Computed values

Crystal; Space group; Theory; Result
AsIn3Te4Zn; P1, #1; r2SCAN; hole mass (harmonic mean over directions) 0.214 m_e
Cu4GaGe3; R3, #146; PBEsol; density of states within about 0.2 eV of the Fermi level 0.328 states/eV per atom
Ni4Ge; P-1; PET-OMat-S (machine-learned potential); lowest optical phonon at the zone centre (negative if imaginary) 109.7 cm⁻¹
HfZr2Ni4Ge2Si2; Immm; PBEsol+DMFT; "largest lasting moment of a d shell in the paramagnet 0.056 μB; largest instantaneous moment of a d shell 1.003 μB; mass enhancement of the quasiparticles 1.166"